Within r²SCAN+rVV10, a shorted capacitor of polar (Pca21) Hf0.5Zr0.5O2 (111) between Rh(111) electrodes (6 cation planes thick, ordered alloy, fcc Rh strained to fit the film, abrupt single-domain model, polarization counted from cubic fluorite, polarized from bottom to top, with one O vacancy just under cation plane 6 from the bottom (by its place in the cubic fluorite), on a site that is fourfold in the bulk, one per 45 Å², neutral cell, planes counted from the interface that the polarization points away from) (remark: not checked against measurements) is found to have an out-of-plane polar cation-anion offset in cation plane 1 of 0.13 Å, an out-of-plane polar cation-anion offset in cation plane 2 of 0.17 Å, an out-of-plane polar cation-anion offset in cation plane 3 of 0.16 Å, an out-of-plane polar cation-anion offset in cation plane 4 of 0.15 Å, an out-of-plane polar cation-anion offset in cation plane 5 of 0.14 Å and an out-of-plane polar cation-anion offset in cation plane 6 of 0.46 Å.
a shorted metal-ferroelectric-metal structure of Pca2_1 ZrO2(001) with Ti-terminated TiN(111) as top and bottom electrodes (8 cation planes thick, rock-salt TiN strained to fit the film, abrupt single-domain model, polarization counted from cubic fluorite, with 1 O added for each outermost cation at its top interface, polarized away from the top interface, planes counted from the interface that the polarization points away from) was studied in r²SCAN+rVV10 (remark: not checked against measurements), where its out-of-plane polar cation-anion offset in cation plane 1 equals 0.27 Å, its out-of-plane polar cation-anion offset in cation plane 2 equals 0.23 Å, its out-of-plane polar cation-anion offset in cation plane 3 equals 0.24 Å, its out-of-plane polar cation-anion offset in cation plane 4 equals 0.24 Å, its out-of-plane polar cation-anion offset in cation plane 5 equals 0.25 Å and its out-of-plane polar cation-anion offset in cation plane 6 equals 0.24 Å.
Within r²SCAN+rVV10, the short-circuited Pt/BaTiO3/Pt heterostructure (tetragonal P4mm film, all layers (001)-oriented) (17 cation planes thick, ending in TiO2, fcc Pt strained to fit the film, abrupt single-domain model, with Al in place of all the outermost cations at its top interface, polarized toward the top interface, planes counted from the interface that the polarization points away from) (remark: not checked against measurements) is found to have an out-of-plane polar cation-anion offset in cation plane 1 of 0.03 Å, an out-of-plane polar cation-anion offset in cation plane 2 of 0.10 Å, an out-of-plane polar cation-anion offset in cation plane 3 of 0.11 Å, an out-of-plane polar cation-anion offset in cation plane 4 of 0.10 Å, an out-of-plane polar cation-anion offset in cation plane 5 of 0.11 Å and an out-of-plane polar cation-anion offset in cation plane 6 of 0.09 Å.
a shorted metal/Al0.86Sc0.14N/metal structure ((0001)-oriented wurtzite film, Ti(0001) electrodes) (8 cation planes thick, ordered alloy with zigzag chains of the rarer cation, hcp Ti strained to fit the film, single domain, planes counted from the interface that the polarization points away from) was studied in r²SCAN+rVV10 (remark: not checked against measurements; an interface reacted), where its out-of-plane polar cation-anion offset in cation plane 1 equals 1.45 Å, its out-of-plane polar cation-anion offset in cation plane 2 equals 0.57 Å, its out-of-plane polar cation-anion offset in cation plane 3 equals 0.57 Å, its out-of-plane polar cation-anion offset in cation plane 4 equals 0.58 Å, its out-of-plane polar cation-anion offset in cation plane 5 equals 0.58 Å and its out-of-plane polar cation-anion offset in cation plane 6 equals 0.58 Å.
Within r²SCAN+rVV10, a ferroelectric o-phase (Pca21) Hf0.5Zr0.5O2 (111) layer between two grounded Ru (0001) contacts (6 cation planes thick, ordered alloy, hcp Ru strained to fit the film, abrupt single-domain model, polarization counted from cubic fluorite, with Mo in place of the metal of the electrode's first plane at its top interface, polarized away from the top interface, planes counted from the interface that the polarization points away from) (remark: not checked against measurements) is found to have an out-of-plane polar cation-anion offset in cation plane 1 of 0.23 Å, an out-of-plane polar cation-anion offset in cation plane 2 of 0.21 Å, an out-of-plane polar cation-anion offset in cation plane 3 of 0.21 Å, an out-of-plane polar cation-anion offset in cation plane 4 of 0.21 Å, an out-of-plane polar cation-anion offset in cation plane 5 of 0.21 Å and an out-of-plane polar cation-anion offset in cation plane 6 of 0.26 Å.
Within r²SCAN+rVV10, a shorted capacitor of wurtzite Al0.67Sc0.33N (0001) between W(110) electrodes (8 cation planes thick, ordered alloy with zigzag chains of the rarer cation, bcc W strained to fit the film, abrupt single-domain model, with 1/3 N added for each outermost cation at its top interface, polarized away from the top interface, planes counted from the interface that the polarization points away from) (remark: not checked against measurements) is found to have an out-of-plane polar cation-anion offset in cation plane 1 of 0.51 Å, an out-of-plane polar cation-anion offset in cation plane 2 of 0.51 Å, an out-of-plane polar cation-anion offset in cation plane 3 of 0.51 Å, an out-of-plane polar cation-anion offset in cation plane 4 of 0.51 Å, an out-of-plane polar cation-anion offset in cation plane 5 of 0.51 Å and an out-of-plane polar cation-anion offset in cation plane 6 of 0.51 Å.
Within r²SCAN+rVV10, an MFM capacitor of tetragonal (P4mm) PbZr0.5Ti0.5O3 (001) with its TiN(001) top and bottom electrodes shorted (16 cation planes thick, ending in (Zr,Ti)O2 below and PbO above, ordered alloy, rock-salt TiN strained to fit the film, abrupt single-domain model, polarized toward the top interface, planes counted from the interface that the polarization points away from) (remark: not checked against measurements; the electrode is strained by up to 5.5%) is found to have an out-of-plane polar cation-anion offset in cation plane 1 of 0.40 Å, an out-of-plane polar cation-anion offset in cation plane 2 of 0.47 Å, an out-of-plane polar cation-anion offset in cation plane 3 of 0.37 Å, an out-of-plane polar cation-anion offset in cation plane 4 of 0.49 Å, an out-of-plane polar cation-anion offset in cation plane 5 of 0.36 Å and an out-of-plane polar cation-anion offset in cation plane 6 of 0.49 Å.
Within r²SCAN+rVV10, a short-circuited ZrN(111)/ZnO(0001)/ZrN(111) capacitor with a wurtzite film and Zr-terminated electrodes (8 cation planes thick, rock-salt ZrN strained to fit the film, single domain, planes counted from the interface that the polarization points away from) (remark: not checked against measurements; an interface reacted) is found to have an out-of-plane polar cation-anion offset in cation plane 1 of 2.90 Å, an out-of-plane polar cation-anion offset in cation plane 2 of 0.61 Å, an out-of-plane polar cation-anion offset in cation plane 3 of 0.62 Å, an out-of-plane polar cation-anion offset in cation plane 4 of 0.62 Å, an out-of-plane polar cation-anion offset in cation plane 5 of 0.62 Å and an out-of-plane polar cation-anion offset in cation plane 6 of 0.62 Å.